PBE run on ordered Hf₀.₇₅Zr₀.₂₅N in Cmmm, no. 65, neutral vacant Hf site (site 1 of 2), supercell size: 32 atoms finished: density of states within about 0.4 eV of the Fermi level = 0.272 states/eV per atom
r²SCAN run on Al6As in R-3m, Ge substituting for Al (next to 5 Al and 1 As), 2.08% Ge (remark: doubtful: the average over energy may be far from the value at the Fermi level itself, and can even change the other way) finished: density of states within about 0.4 eV of the Fermi level = 0.278 states/eV per atom
PBE run on RuPt2RhNi2 in C2 finished: density of states within about 0.4 eV of the Fermi level = 1.498 states/eV per atom, spin polarisation near the Fermi level = -8.72 %, largest spin moment on one atom = 0.475 μB
PBEsol run on rock-salt SnP in Fm-3m, Al substituting for Sn, 1 in 16 finished: density of states within about 0.4 eV of the Fermi level = 0.318 states/eV per atom
rev-vdW-DF2 run on Ti3CN2 in P21/m finished: density of states within about 0.4 eV of the Fermi level = 0.341 states/eV per atom
r²SCAN run on MoN in P6₃/mmc, no. 194, neutral vacant Mo site (site 2 of 2), supercell size: 32 atoms (remark: doubtful: the average over energy may be far from the value at the Fermi level itself, and can even change the other way) finished: density of states within about 0.4 eV of the Fermi level = 0.383 states/eV per atom
r²SCAN run on gray tin (Sn), Si on a lattice site, substitution level 1/32 (remark: doubtful) finished: density of states within about 0.4 eV of the Fermi level = 0.059 states/eV per atom
LDA run on YNi₄B in P6/mmm, no. 191, Sc on the Y site (18-fold site), 25% Sc doping finished: density of states within about 0.4 eV of the Fermi level = 0.543 states/eV per atom
PBE run on Hf₅CN₄ in R3̄m, no. 166 finished: density of states within about 0.4 eV of the Fermi level = 0.264 states/eV per atom
PBEsol run on ordered Si₀.₅Sn₀.₅ in P3m1, no. 156 finished: density of states within about 0.4 eV of the Fermi level = 0.175 states/eV per atom
r²SCAN+rVV10 run on CoNi₂Si₆ in Immm, no. 71 finished: density of states within about 0.4 eV of the Fermi level = 0.134 states/eV per atom
PBEsol run on PtCu₃ in Pm3̄m, no. 221 finished: density of states within about 0.4 eV of the Fermi level = 0.412 states/eV per atom
r²SCAN+rVV10 run on Hf3ZrC4 in Pm-3m finished: density of states within about 0.4 eV of the Fermi level = 0.125 states/eV per atom
r²SCAN run on ordered W₀.₈₇₅Mo₀.₁₂₅ in C2/m, no. 12, Zr on the W site (site 3 of 4), substitution level 1/21 finished: density of states within about 0.4 eV of the Fermi level = 0.423 states/eV per atom
r²SCAN+D3(BJ) run on Mg3Cd in P63/mmc, neutral Cd vacancy, 24-atom cell (remark: doubtful) finished: density of states within about 0.4 eV of the Fermi level = 0.342 states/eV per atom
PBEsol run on Nb3S2O2 in Pm, P substituting for S (site 3 of 4), 25% P finished: density of states within about 0.4 eV of the Fermi level = 0.465 states/eV per atom
revPBE run on TaWTe₄ in P6̄m2, no. 187, Br on the Te site (next to 3 W), -3% equibiaxial strain parallel to (0001), Br doping level 6.25% (remark: doubtful: the cells may differ in a second way, such as a distortion that only some of them made, so their differences needn't come from the stated change) finished: density of states within about 0.4 eV of the Fermi level = 0.506 states/eV per atom
r²SCAN run on La₂CuAl₇ in P4mm, no. 99, Ag on the Cu site, substitution level 1/4 finished: density of states within about 0.4 eV of the Fermi level = 0.345 states/eV per atom
r²SCAN+SOC run on Mo₃B₂ in P4/mbm, no. 127 finished: density of states within about 0.4 eV of the Fermi level = 0.486 states/eV per atom
PBE run on RuRhAgAl in F-43m finished: density of states within about 0.4 eV of the Fermi level = 1.120 states/eV per atom
BLYP run on Ta₅VN₆ in P6̄, no. 174 finished: density of states within about 0.4 eV of the Fermi level = 0.204 states/eV per atom
MS2 run on TiNb₂CN₂ in P3̄m1, no. 164 finished: density of states within about 0.4 eV of the Fermi level = 0.420 states/eV per atom
AM05 run on AuAg9In2 in P4/mmm, Cd substituting for In, 1 in 4 (remark: doubtful) finished: density of states within about 0.4 eV of the Fermi level = 0.269 states/eV per atom
rev-vdW-DF2 run on MoVS2Se2 in P-6m2, neutral Mo-on-S antisite, 24-atom cell finished: density of states within about 0.4 eV of the Fermi level = 0.519 states/eV per atom, net spin moment of the cell = 0.002 μB, largest spin moment on one atom = 0.001 μB